BaCoO2 (P3_121), neutral Va_Co center, supercell size: 36 atoms by vdW-DF-C09 => net spin moment of the cell 26 μB, largest spin moment on one atom 2.517 μB
CoGeIrTi (I-4m2), neutral Ti_Ge center, supercell size: 32 atoms by GGA-PBEsol (remark: doubtful: the moment doesn't fit the electron count, so bands are partly filled on this k-mesh) => net spin moment of the cell 0.836 μB, largest spin moment on one atom 0.238 μB
AgCoF4 (P2/m), Ni_Co center, 1 in every 4 substituted by r²SCAN => net spin moment of the cell 2.999 μB, largest spin moment on one atom 3.124 μB
CoLi17O18 (Cm), near configuration by WC => net spin moment of the cell 4 μB, largest spin moment on one atom 1.699 μB
O4VZn2 (Imma), Cu_Zn center (6-fold site), 1 in every 8 substituted by r²SCAN+D3(BJ) (remark: doubtful) => net spin moment of the cell 3 μB, largest spin moment on one atom 0.859 μB
Zr5S2Se8 (C2/m), neutral Se vacancy (site 4 of 4), 30-atom cell by optB88-vdW (remark: doubtful: the moment doesn't fit the electron count, so bands are partly filled on this k-mesh) => net spin moment of the cell 0.971 μB, largest spin moment on one atom 0.243 μB
Cu4NaO12Te2Tl3 (C2/m), Pb_Tl center (site 2 of 2), 1 in every 6 substituted by GGA-PBEsol (remark: not the ground state) => net spin moment of the cell 7 μB, largest spin moment on one atom 0.542 μB
K3Ag3Sb2 (R-3m), neutral Ag vacancy, 32-atom cell by GGA-PBEsol (remark: doubtful) => net spin moment of the cell 0.105 μB, largest spin moment on one atom 0.015 μB